compound; symmetry; case; theory; static refractive index in the independent-particle approximation; zero-frequency birefringence at the independent-particle level
chalcopyrite MgSiAs2; -; gap: HSE06, wavelength: 589, thickness: 500; r2SCAN with independent particles and HSE06's gap, at long wavelengths; 2.93; 0.032
kanonaite (MnAlSiO5); -; gap: HSE06, wavelength: 589, thickness: 500; r2SCAN+U with independent particles and HSE06's gap, at long wavelengths; 1.74; 0.118
Ca2V2O7; No. 2; gap: HSE06, wavelength: 589, thickness: 500; r2SCAN with independent particles and HSE06's gap, at long wavelengths; 1.99; 0.089
Ag2GeO3; No. 19; gap: HSE06, wavelength: 589, thickness: 500; r2SCAN with independent particles and HSE06's gap, at long wavelengths; 2.19; 0.077